DFT results

Within PBE, a neutral osmium-on-antimony antisite defect in EuOs4Sb12 (Im-3, no. 204) (supercell size: 34 atoms, reference: pure elements) is found to have a formation energy of 1.85 eV.
Phosphorus on the nitrogen site (site 1 of 3) in ordered Hf0.6Ti0.4N (C2/m, no. 12) (1 in every 15 substituted) was studied in PBE, where its cell length a equals 10.55 Å, its lattice parameter b equals 3.192 Å, its c equals 7.781 Å, its ⟨d⟩ from the doped site to its 6 NNs equals 2.400 Å and its change in average atomic volume equals 3.733 %.
Within r²SCAN, the (110) surface of PdNiGe2 (Pmm2) (9.7 Å film) (remark: doubtful: it includes the strain energy of another functional's geometry) is found to have a surface energy of 0.75 J/m2.
A (010) slab of Al3As2Sb (Imm2, no. 44) (t_film = 12.4 Å) was studied in PBEsol, where its average nearest-neighbor distance ⟨d_NN⟩ equals 2.486 Å, its slab thickness between the outermost nuclei equals 10.82 Å and its shortest interatomic distance equals 2.452 Å.
Within vdW-DF-C09, ordered Hf0.5Zr0.5O2 (Pban, no. 50) (remark: doubtful: it includes the strain energy of another functional's geometry) is found to have a heat of formation of -3.77 eV/atom.
ordered Mg0.5Zn0.5O (P-6m2, no. 187) was studied in HSE06, where its calculated widest DOS gap near the Fermi level E_F equals 2.965 eV and its calculated ε(lowest unoccupied) − ε(highest occupied) equals 2.965 eV. In the lab, Mg0.5Zn0.5O (alloy) shows a band gap of 4.5 eV (film, metastable solid solution).
Within PBE, a (110) slab of CsCl-type TiRu (t_film = 10.9 Å) is found to have a surface energy of 2.58 J/m2.
ordered TiMo0.5W0.5S4 (Pm, no. 6) was studied in r2SCAN+D3(BJ), where its mean Mo–neighbor distance (6 nearest neighbors) equals 2.421 Å and its mean W–neighbor distance (6 nearest neighbors) equals 2.415 Å.
Within PET-OMat-S (machine-learned potential), gold on the zinc site (site 1 of 2) in 4H-ZnS (1 in every 16 substituted) is found to have a substitution energy E_sub of 2.42 eV.
A (110) slab of Li2AgIn (F-43m, no. 216) (t_film = 6.9 Å) was studied in r²SCAN, where its work function equals 3.78 eV.
Within r²SCAN, Sc3InGa2N6 (Cm, no. 8) is found to have a cell length a of 16.17 Å, a lattice parameter b of 3.150 Å and a c of 5.466 Å.
Within PBE, antimony on the tellurium site in a sheet of MoTe2 (7.14% Sb-doped) (remark: doubtful: the moment doesn't fit the electron count, so bands are partly filled on this k-mesh) is found to have a cell spin magnetic moment of 0.551 μB and a maximum site-projected spin moment of 0.058 μB.
Within optB88-vdW, a slab cut parallel to the (010) plane of PdNiSi2 (slab thickness of about 12 Å, indexed in the ordered cell, Pd atoms nearest the surface replaced with Ru) is found to have a work function of 4.18 eV.
Within LDA, a neutral boron-site vacancy in W2B (I4/mcm, no. 140) (supercell size: 24 atoms, chemical potential limit: W-rich) (remark: doubtful: it includes the strain energy of another functional's geometry) is found to have a formation energy of 1.28 eV.
Within revTPSS, the (100) surface of CsCNS (Pnma) (15.9 Å film) is found to have an ionization potential of 5.57 eV.
Within HSE06@PBE, a neutral fluorine-site vacancy (next to 2 Mg and 1 Zn) in ordered Mg0.5Zn0.5F2 (Cmmm, no. 65) (24-atom simulation cell, -2% equibiaxial strain parallel to (001), a {001} plane of the underlying tetragonal lattice) is found to have a calculated widest DOS gap near the Fermi level E_F of 4.535 eV, a calculated ε(lowest unoccupied) − ε(highest occupied) of 1.138 eV and a maximum site-projected spin moment of 0.282 μB.
Within r2SCAN+rVV10, a (110) slab of zinc blende GaBi (t_film = 6.7 Å) is found to have a work function of 4.34 eV.
A (001) slab of CoPtAl2 (P21, no. 4) (t_film = 4.7 Å) was studied in PBEsol, where its average nearest-neighbor distance ⟨d_NN⟩ equals 2.402 Å, its slab thickness between the outermost nuclei equals 2.971 Å and its shortest interatomic distance equals 2.394 Å.
A (100) slab of HgTe (I-4m2, no. 119) (t_film = 14.7 Å) was studied in PET-OMat-S (machine-learned potential), where its surface energy equals 0.08 J/m2.
Within r2SCAN+rVV10, a neutral calcium-site vacancy in anhydrite (CaSO4) (supercell size: 48 atoms, reference: pure elements) is found to have a formation energy of 12.34 eV.
A (110) slab of Ni2Au3Al3 (P4mm, no. 99) (t_film = 9.2 Å) was studied in PBE (remark: doubtful: it includes the strain energy of another functional's geometry), where its surface energy equals 0.94 J/m2.
The (11-20) surface of InAl2P3 (P3m1) (6.0 Å film) was studied in PBE0@PBE, where its CBM depth below vacuum equals 4.35 eV.
ordered Hf0.75Zr0.25O2 (Amm2, no. 38) was studied in HSE06@PBE, where its calculated widest DOS gap near the Fermi level E_F equals 6.385 eV and its calculated ε(lowest unoccupied) − ε(highest occupied) equals 6.385 eV.
Within PBE, a (11-20) slab of trigonal Mg3Bi2 (t_film = 9.4 Å) is found to have a CBM depth below vacuum of 4.01 eV.